Within r2SCAN, an O atom (bonded to 2 In and 1 Ga; 3.13 Å from the defect) at an O vacancy holding two H (charge +2; as one H on metal and a hydroxyl; the missing O was bonded to 2 Ga and 1 Zn; nearest metals Ga at 2.0 Å, Zn at 2.1 Å, Ga at 2.5 Å, Ga at 3.1 Å and In at 3.4 Å) in a-InGaZnO₄ (remark: such values missed their lab check; a learned potential made the glass) is found to have a C_Q (e²qQ/h) of ¹⁷O of 5.57 MHz and a quadrupole asymmetry parameter η of 0.15.